{"formula": "Ti2CAs", "sg": "P63/mmc", "xc": "r2SCAN", "nearest-neighbour Ti–C distance [Å]": 2.17, "nearest-neighbour Ti–As distance [Å]": 2.61}